Computed values

Formula  Space group  System  Method  Result
orthorhombic HfSnO4  Pmmm, no. 47  -  LDA  calculated energy gap 1.71 eV
Pb2CuWO6  I4/m  +1% uniaxial strain along [001]  PET-OMat-S (machine-learned potential)  mean atomic volume 13.4 Å^3/atom
hexagonal AuAg3In2  P-6m2, no. 187  (0001) plane strained biaxially by +3.6%, remaining dimensions unchanged  r²SCAN+D3(BJ)  near-Fermi-level density of states (DOS, window half-width ≈ 0.2 eV) 0.224 states/eV per atom
orthorhombic SiO2  Ima2, no. 46  biaxially strained by +1.5% in the (001) plane  PBE+D3  E_strained − E_unstrained 2.526 meV/atom; half-trace of the in-plane stress tensor (compression negative) 1.855 GPa